DFT results

## Ga6As3P2Sb (Cm)
r2SCAN+D3(BJ) results
energy at which optical absorption first reaches 10 per micrometre: 1.710 eV
reflectance (589 nm): 42.06 %
real part of the complex refractive index at 589 nm: 4.378
optical extinction coefficient at a wavelength of 589 nm: 1.141
real part of the complex refractive index at 193 nm: 1.216
optical extinction coefficient at a wavelength of 193 nm: 2.591